Simulation summary

Compound & Symmetry & Theory & Remark & Electronic density of states near the Fermi level (within about 0.2 eV) [states/eV per atom] & avg. Fermi velocity vF [10⁵ m/s] \\
\hline
TiTaGaAl & Pmmm, orthorhombic & WC & - & 0.568 & 5.004 \\
MgScCuSn & F4̄3m, cubic & r2SCAN+rVV10 & doubtful & 0.364 & 4.888 \\